Computed values

## AuLaZn2Te4 in No. 10
r²SCAN results
remark: doubtful: the cell's symmetry or starting geometry may have kept it from a lower structure
density of states within about 0.2 eV of the Fermi level: 0.097 states/eV per atom